Computed values

| compound | symmetry | system | method | E_vac − E_CBM [eV] | measured |
|---|---|---|---|---|---|
| alpha-quartz GeO2 | P3221 | (0001) surface, 7.5 Å film | PBEsol | 5.0 | - |
| CdSe | - | (110) film, about 13 Å thick | MS2 | 4.5 | - |
| InAlPSb | R3m | (11-20) surface, 6.4 Å film | r²SCAN | 4.6 | - |
| monoclinic ordered Ga0.8Al0.2As | Cm, No. 8 | (010) facet, 4.1-Å-thick slab | AM05 | 3.4 | - |
| rhombohedral ordered Mg0.75Zn0.25S | R-3m, No. 166 | (11-20) facet, 3.6-Å-thick slab | PBEsol | 3.2 | - |
| Y2O3 | R-3c | (0001) surface, 7.6 Å film | LDA | 1.1 | Y2O3 (Ia-3): electron affinity = 1.84 eV |
| wurtzite ZnSe | P63mc | (11-20) surface, 4.0 Å film | WC | 3.0 | ZnSe (F-43m): electron affinity = 4.09 eV (300 K) |
| rhombohedral silver tantalate | R-3c, No. 167 | (11-20) facet, 5.5-Å-thick slab | PBEsol | 3.4 | - |